Computed values

- tetragonal Mn2 Ta1 Ti1 [P4/mmm, No. 123]: DFT (r2SCAN) ħω_p 5.48 eV, RMS Fermi velocity 5.63 ×10⁵ m/s, figure of merit ρ0λ 10.1 ×10⁻¹⁶ Ω m², minimum plasma frequency 5.46 eV, plasma frequency along the direction where it is highest 5.52 eV, product of resistivity and electron mean free path along the most favourable axis 9.91 ×10⁻¹⁶ Ω m²
- monoclinic C1 Fe2 Si2 Sr2 [C2/m, No. 12]: DFT (r2SCAN) formation energy -0.23 eV atom⁻¹
- ScTe3 [P21/m]: r²SCAN+rVV10 principal component of the electric field gradient at the scandium site -1.38 ×10²¹ V/m², Sc-site field-gradient asymmetry parameter 0.96, magnitude of CQ(Sc) 7.35 MHz, frequency of the uppermost Sc NQR line 1.42 MHz
- trigonal In2 Mg2 S1 Se4 [P-3m1, No. 164]: r²SCAN+rVV10 shifted to the HSE06 gap no(589 nm) 2.57, RI at 589 nm (along c) 2.95
- tetragonal Ca1 Cu4 Ga8 [I4/mmm, No. 139]: DFT (r2SCAN) ħω_p 5.45 eV, RMS Fermi velocity 8.38 ×10⁵ m/s, figure of merit ρ0λ 14.8 ×10⁻¹⁶ Ω m², minimum plasma frequency 5.37 eV, plasma frequency along the direction where it is highest 5.62 eV, product of resistivity and electron mean free path along the most favourable axis 13.8 ×10⁻¹⁶ Ω m²
- TlHgMnCl5 [C2/c]: r²SCAN+U+rVV10 Mn 3d-band center vs. VBM (occupied states) -2.52 eV, occupation n_3p per Cl atom 5.6, Cl 3p-band center vs. VBM (occupied states) -2.07 eV
- monoclinic Br1 F2 Mn1 Na1 [P2_1/m, No. 11]: r²SCAN+U energy separation to the next valence band of the same spin 0.00 eV
- orthorhombic Ba2 Cu1 Np1 S5 [Cmc2_1, No. 36]: r²SCAN+rVV10 effective electron mass in the a direction 2.4 mₑ, me*[001] 19 mₑ